Crystal  Symmetry  Case  Theory  Remark  Pair association energy (negative favors association) [eV]
Y4IrSi7  P-6m2  middle pair  r2SCAN+rVV10  doubtful: it includes the strain energy of another functional's geometry  0.890
Ge₃Bi₁₀Se₂Te₂₁  Cm  intermediate pair configuration  LDA  doubtful: it includes the strain energy of another functional's geometry  -0.434
K₆Pt₃Ge₂C₁₆N₁₈  C2/m  intermediate pair configuration  PBEsol  -  -2.967
Y₇RuO₁₂  P1  two dopants in close proximity  PBEsol  doubtful: the cells may differ in a second way, such as a distortion that only some of them made, so their differences needn't come from the stated change  -0.172
Sc₄InGaON₅  P1  two dopants in close proximity  HSE06  doubtful: it includes the strain energy of another functional's geometry  0.423
TiCo7Al8  Cmmm  middle pair  r2SCAN  doubtful: the reference from which the result counts may be unsound  -0.429
Ta9As2Te16  P1  far pair  r2SCAN+rVV10+SOC  doubtful: it includes the strain energy of another functional's geometry  0.110
HfPb₅O₈  P-4b2  dopants on mutually distant sites  PBEsol  -  -0.051
HfMo₁₁Ge₄  C2  intermediate pair configuration  HSE12  doubtful: it includes the strain energy of another functional's geometry  0.179
Li₁₀Ga₂SeS₇  P-1  intermediate pair configuration  r2SCAN  -  -0.009
Ti₁₁SbAl₄C₈  P-6m2  intermediate pair configuration  HSE06  doubtful: it includes the strain energy of another functional's geometry  0.264
Ti₈PbO₉  R3m  intermediate pair configuration  r2SCAN+SOC  doubtful: it includes the strain energy of another functional's geometry  -0.844
Se18S8I  P1  close pair  LC-ωPBE  doubtful: it includes the strain energy of another functional's geometry  -1.571
Na₇PbLi₈S₈  Cm  dopants on mutually distant sites  vdW-DF2  doubtful: it includes the strain energy of another functional's geometry  -0.224
Ru₅PdGa₅Pb  P1  dopants on mutually distant sites  PBEsol  doubtful: the cell, or its vacuum, may be too small for this result  -0.046
YTa₇Se₄  Amm2  intermediate pair configuration  r2SCAN  doubtful: it includes the strain energy of another functional's geometry  0.127
Mg₆PSe₅  Cm  two dopants in close proximity  r2SCAN+rVV10  doubtful  -1.610
Zn4NiP7  P1  close pair  LDA  doubtful: it includes the strain energy of another functional's geometry  -1.899
Mg₆W₃O₁₄N  Cm  two dopants in close proximity  r2SCAN+D3(BJ)  doubtful: it includes the strain energy of another functional's geometry  -2.307
Mo₄Cr₂S₄AsSe₇  Cm  intermediate pair configuration  GAM  doubtful: it includes the strain energy of another functional's geometry  -0.195
Pt14BiSi20  Pm  middle pair  PET-OMAD-S (machine-learned potential)  doubtful: the cells may differ in a second way, such as a distortion that only some of them made, so their differences needn't come from the stated change  -0.126
W₄SiSe₇  Cm  dopants on mutually distant sites  rMS-RPBEl  doubtful: it includes the strain energy of another functional's geometry  -0.060
Mn₄InCo₇Si₄  Immm  two dopants in close proximity  PBEsol  doubtful  -0.427
ZrAl₈B₁₈  C2/m  two dopants in close proximity  MS-B86bl  doubtful: it includes the strain energy of another functional's geometry  -0.061
La₃Co₃Ni₃As₅P  P2  dopants on mutually distant sites  PBEsol  doubtful: the reference from which the result counts may be unsound  0.143
Na4Ca2Ge2ICl11  P1  far pair  r2SCAN+rVV10  -  0.146
Mg2Zn4S5N  Cm  middle pair  r2SCAN+D3(BJ)  -  -0.242
Ag2BC11F10  Cm  close pair  r2SCAN+D3(BJ)  doubtful: the reference from which the result counts may be unsound  -2.038
Co₅IrPd₆  Cm  two dopants in close proximity  HSE06  doubtful: it includes the strain energy of another functional's geometry  -0.188
Mg₄Al₂Ta₂SeN₇  Cm  two dopants in close proximity  CHGNet 0.3.0 (machine-learned potential)  -  0.467
Ba₄Mg₂AsO₅  P1  intermediate pair configuration  r2SCAN  doubtful  -2.326
Zn₈CdSe₉  Cm  two dopants in close proximity  SevenNet-0 (machine-learned potential)  -  0.044